Simulation summary

[r²SCAN] CaLaY2Te4 [P2/m]: average volume per atom = 31.2 A^3/atom
[WC] SrRh₂SiGe [P4/nmm] (remark: doubtful): DOS near EF (about ±0.2 eV) = 0.560 states/eV per atom
[BLYP] Pd2AlSn [P21/c], -1.6% uniaxial strain along [001]: DOS near EF (about ±0.4 eV) = 0.288 states/eV per atom
[PBEsol] ordered Ba₂Ir₂GaSi₀.₅Ge₀.₅ [I4mm]: DOS near EF (about ±0.4 eV) = 0.532 states/eV per atom
[MS0] ordered LaBi₂O₄Br₀.₅Cl₀.₅ [I4/mmm]: directionally averaged hole effective mass (harmonic mean) = 0.932 m_0
[r²SCAN] Fe₂CoPt₃ [Cmmm], under 20 GPa pressure: DOS near EF (about ±0.4 eV) = 0.603 states/eV per atom, spin polarization ratio near the Fermi energy = -49.62 %, max. atomic spin moment ms = 3.217 Bohr magnetons
[SCAN] Mn₃AuN [P4̄m2], (110)-plane biaxial strain: +3%: reflectivity at 589 nm = 48.06 %, n(589 nm) = 2.524, extinction coefficient k at 589 nm = 2.650, n(193 nm) = 1.637, extinction coefficient k at 193 nm = 1.905
[r2SCAN+D3(BJ)] POF [P21]: average volume per atom = 15.5 A^3/atom
[HSE06] B20 chromium monogermanide, under 6 GPa pressure: net magnetization = 1.00 μB per atom
[PBEsol] ZrTiGe [P6̄2m]: DOS near EF (about ±0.2 eV) = 0.655 states/eV per atom
[r²SCAN] Y₂TaCo₂ [Immm]: b = 5.485 Å, c lattice constant = 9.181 Å, D_calc = 8.249 g/cm³, nearest-neighbor distance averaged over all atoms = 2.604 Å, min. Ta–1NN distance = 2.467 Å, maximum first-shell bond length around tantalum = 2.467 Å
[r²SCAN] Pd₇Ag₄ [C2/m]: DOS near EF (about ±0.4 eV) = 0.898 states/eV per atom
[RPA@r2SCAN] Mg₄PtPdGe₂ [P6̄m2]: ΔEf = -0.51 eV atom⁻¹
[MS0] Lu₃PdNi₂ [P4/mmm], (100)-plane biaxial strain: -2%: DOS near EF (about ±0.2 eV) = 0.584 states/eV per atom
[PBEsol] RuPt3 [P4/nmm]: DOS near EF (about ±0.2 eV) = 1.285 states/eV per atom
[WC] ordered NbPd₂In₀.₅Ga₀.₅ [Pmmm], +6.75% [001]/[100] shear strain: DOS near EF (about ±0.2 eV) = 0.660 states/eV per atom